Simulation summary

| Formula | Space group | Case | Functional | Result |
|---|---|---|---|---|
| BiAl2SbP2TeS8 | P1 | - | r²SCAN+rVV10 | heat of formation -0.47 eV atom⁻¹ |
| ilmenite-type SnTiO3 | R-3 | - | r²SCANh, of the electrons alone, at long wavelengths | birefringence Δn 0.189; refractive index (RI) 2.207 |
| Ti4GeV2O15 | C2/c | - | r²SCAN+U with the gap of HSE06, with independent particles | 248 nm k value of the film 1.49; refractive index n of the film at 248 nm 2.94 |
| CsRbSiO3 | C2/m | (11-1) surface | DFT (r2SCAN) | surface energy per unit area 0.22 J/m² |